orthorhombic Mo2C [Pbcn], Ni_C, rich limits set by the pure elements or spontaneous vacancies, ignoring other compounds / optB86b-vdW on r2SCAN geometries (remark: not checked against measurements) / solution energy (Mo-rich, Ni from bulk Ni): 3.24 eV / solution energy (C-rich, Ni from bulk Ni): 3.79 eV
single interstitial Ti atom in a-Ru37Ta37N26, relaxed from the largest voids, mean over sites / RPBE on r2SCAN geometries (remark: not checked against measurements; a learned potential made the glass) / solution energy (against bulk Ti): -0.71 eV
cubic Al3Sc [Pm-3m], Pd_Sc, rich limits set by the pure elements or spontaneous vacancies, ignoring other compounds / DFT (r2SCAN) (remark: not checked against measurements) / solution energy (Al-rich, Pd from bulk Pd): -0.64 eV / solution energy (Sc-rich, Pd from bulk Pd): 1.32 eV
TiAlN2 [I41/amd], interstitial Pt, an ordered alloy / optB86b-vdW on r2SCAN geometries (remark: not checked against measurements) / solution energy (against bulk Pt): 9.26 eV
single interstitial Cu atom in a-La2Si2O7, charge +1, Fermi level at mid-gap, mean over cells' lowest sites / DFT (r2SCAN) (remark: not checked against measurements; a learned potential made the glass; the glass settled further in some cells) / solution energy (against bulk Cu): 0.74 eV / solution energy (against a free Cu atom): -3.16 eV
cubic TiN [Fm-3m], I_i, most stable site, I takes a site of N and pushes that atom out, I next to 6 Ti and 13 N, host N displaced off the lattice sites, I taken from HI with release of H2 / RPBE on rescaled r2SCAN geometries (remark: not checked against measurements; the small cell strains the interstitial, raising its energy) / solution energy (without zero-point energy): 14.15 eV / solution energy (with zero-point energy from r2SCAN): 14.19 eV
P-doped silica glass (PSG, atomic P/Si = 1/8, Si32P4O74 supercell), one NO molecule, at one cell's lowest site, centred 3.29 Å from the nearest atom of the undisturbed glass, closest contact O to O 3.08 Å / r2SCAN+rVV10 (remark: not checked against measurements; the glass is a bond-switching model; the search can miss sites where the gas takes an electron or reacts) / solution energy (from the free gas, negative if bound): -0.34 eV / zero-point correction to the solution energy: 0.02 eV
amorphous SiO2 of ordinary density, built by bond switching, one triplet O2 molecule, at one cell's lowest site, centred 3.15 Å from the nearest atom of the undisturbed glass, closest contact O to O 3.14 Å / r2SCAN on r2SCAN+rVV10 geometries (remark: not checked against measurements; the glass is a bond-switching model; the search can miss sites where the gas takes an electron or reacts) / solution energy (from the free gas, negative if bound): -0.10 eV
Cs dissolved interstitially in low-k organosilicate glass (SiCOH) with two CH3 groups for every three Si, charge +1, Fermi level at mid-gap, mean over cells' lowest sites / DD-PBE0 on r2SCAN geometries (remark: not checked against measurements; the glass is a bond-switching model) / solution energy (against a free Cs atom): -3.24 eV
tetragonal Ta [P4_2/mnm], Cu_Ta, the lowest of the inequivalent sites / RPBE on r2SCAN geometries (remark: not checked against measurements) / solution energy (against bulk Cu): 0.28 eV
fluorinated silicate glass (SiOF) containing 7 at.% F (Si36F8O68 cell), one He atom, at one cell's lowest site, centred 3.17 Å from the nearest atom of the undisturbed glass, closest contact He to O 3.18 Å / rev-vdW-DF2 on r2SCAN+rVV10 geometries (remark: not checked against measurements; the glass is a bond-switching model) / solution energy (from the free gas, negative if bound): -0.06 eV
orthorhombic NiSi [Pnma], Au_Si / optB86b-vdW on r2SCAN geometries (remark: not checked against measurements) / solution energy (against bulk Au and bulk Si): 1.48 eV
single interstitial Ir atom in a-SiO2, charge +2, Fermi level at mid-gap, mean over cells' lowest sites / DFT (r2SCAN) (remark: not checked against measurements; a learned potential made the glass) / solution energy (against bulk Ir): 7.62 eV / solution energy (against a free Ir atom): 0.51 eV
an extra Mg atom in organosilicate glass (SiCOH) with two methyl groups to three Si, charge 0, mean over cells' lowest sites / DD-PBE0 on r2SCAN geometries (remark: not checked against measurements; the glass is a bond-switching model) / solution energy (against a free Mg atom): -0.36 eV
glassy HfSiO4, one triplet O2 molecule, at one cell's lowest site, centred 3.04 Å from the nearest atom of the undisturbed glass, closest contact O to O 2.94 Å / r2SCAN on r2SCAN+rVV10 geometries (remark: not checked against measurements; a learned potential made the glass; the search can miss sites where the gas takes an electron or reacts) / solution energy (from the free gas, negative if bound): -0.12 eV
orthorhombic TiSi2 [Fddd], Cl trapped at a vacancy of Ti, Cl next to 4 Ti and 6 Si, one Si atom moved from its own site to a site of Ti, including the vacancy's formation, Cl taken from HCl with release of H2, removed Ti referred to the pure element / r2SCAN+rVV10 on rescaled r2SCAN geometries (remark: not checked against measurements) / solution energy (without zero-point energy): 5.78 eV / solution energy (with zero-point energy from r2SCAN): 5.77 eV
cubic WN [Pm-3m], Au_W, rich limits set by the pure elements or spontaneous vacancies, ignoring other compounds / RPBE on r2SCAN geometries (remark: not checked against measurements) / solution energy (W-rich, Au from bulk Au): 4.96 eV / solution energy (N-rich, Au from bulk Au): 4.49 eV
organosilicate glass (SiCOH) with one methyl group to each Si (modelled as Si22C22O33H66), one CO2 molecule, at one cell's lowest site, centred 2.13 Å from the nearest atom of the undisturbed glass, closest contact C to H 2.56 Å / r2SCAN on r2SCAN+rVV10 geometries (remark: not checked against measurements; the glass is a bond-switching model) / solution energy (from the free gas, negative if bound): -0.13 eV
interstitial Sb impurity in hydrogenated silicon carbonitride dielectric (amorphous SiCN:H, [H] = 39 at.%), charge +2, Fermi level at mid-gap, mean over cells' lowest sites / DD-PBE0 on r2SCAN geometries (remark: not checked against measurements; the glass is a bond-switching model) / solution energy (against a free Sb atom): 1.74 eV
hexagonal TaSi2 [P6_222], Ge_Ta, rich limits set by the pure elements or spontaneous vacancies, ignoring other compounds / RPBE on r2SCAN geometries (remark: not checked against measurements) / solution energy (Ta-rich, Ge from bulk Ge): 4.59 eV / solution energy (Si-rich, Ge from bulk Ge): 3.26 eV
cubic NiAl [Pm-3m], Pt_Ni / optB86b-vdW on r2SCAN geometries (remark: not checked against measurements) / solution energy (against bulk Pt and bulk Ni): -0.47 eV
porous organosilicate glass (SiCOH) with two methyl groups to three Si (modelled as Si27C18O45H54), one CH4 molecule, at one cell's lowest site, centred 2.91 Å from the nearest atom of the undisturbed glass, closest contact H to H 2.51 Å / r2SCAN on r2SCAN+rVV10 geometries (remark: not checked against measurements; the glass is a bond-switching model) / solution energy (from the free gas, negative if bound): -0.08 eV
Na interstitial defect in hydrogenated amorphous silicon nitride with excess Si (SiN:H, 13 at.% H), charge 0, mean over cells' lowest sites / HSE06 on r2SCAN geometries (remark: not checked against measurements; the glass is a bond-switching model; charge or spin leaves the guest in some cells) / solution energy (against a free Na atom): -0.97 eV
TiB2 [P6/mmm], Ru on Ti's site, rich limits set by the pure elements or spontaneous vacancies, ignoring other compounds / optB86b-vdW on r2SCAN geometries (remark: not checked against measurements; may not be converged with the cell's size) / solution energy (Ti-rich, Ru from bulk Ru): 3.94 eV / solution energy (B-rich, Ru from bulk Ru): 0.65 eV
NbN [P-6m2], interstitial Mo / DFT (r2SCAN) (remark: not checked against measurements) / solution energy (against bulk Mo): 12.02 eV
extra Cd atom in OSG (SiCOH) in which one quarter of the bridges are CH2, charge +2, Fermi level at mid-gap, mean over cells' lowest sites / HSE06 on r2SCAN geometries (remark: not checked against measurements; the glass is a bond-switching model) / solution energy (against a free Cd atom): 3.07 eV
tetragonal CuAl2 [I4/mcm], Zr_Cu, rich limits set by the pure elements or spontaneous vacancies, ignoring other compounds / optB86b-vdW on r2SCAN geometries (remark: not checked against measurements) / solution energy (Cu-rich, Zr from bulk Zr): 1.54 eV / solution energy (Al-rich, Zr from bulk Zr): 1.06 eV
OSG (SiCOH) with one methyl group per three Si atoms (modeled as Si30C10O55H30), one N2 molecule, at one cell's lowest site, centred 2.81 Å from the nearest atom of the undisturbed glass, closest contact N to H 2.88 Å / rev-vdW-DF2 on r2SCAN+rVV10 geometries (remark: not checked against measurements; the glass is a bond-switching model) / solution energy (from the free gas, negative if bound): -0.20 eV
organosilicate glass (SiCOH) with 25% of its bridges as Si-CH2-Si (Si32C16O48H32 model), one He atom, at one cell's lowest site, centred 2.79 Å from the nearest atom of the undisturbed glass, closest contact He to H 2.80 Å / r2SCAN+rVV10 (remark: not checked against measurements; the glass is a bond-switching model) / solution energy (from the free gas, negative if bound): -0.03 eV / zero-point correction to the solution energy: 0.01 eV
cubic TiC [Fm-3m], H trapped at a vacancy of C, H next to 6 Ti, including the vacancy's formation, H taken from H2 gas, removed C referred to the pure element / RPBE on rescaled r2SCAN geometries (remark: not checked against measurements) / solution energy (without zero-point energy): -0.20 eV / solution energy (with zero-point energy from r2SCAN): -0.18 eV
cubic ZrN [Fm-3m], Cu_Zr / RPBE on r2SCAN geometries (remark: not checked against measurements) / solution energy (against bulk Cu and bulk Zr): 3.86 eV
an extra Mg atom in amorphous Ti42Si8N50, relaxed from the largest voids, mean over sites / DFT (r2SCAN) (remark: not checked against measurements; a learned potential made the glass) / solution energy (against bulk Mg): -0.55 eV